Computed values

BaCoGa2 (P21/m) by PBEsol+DMFT -> calculated E_gap 0.0 eV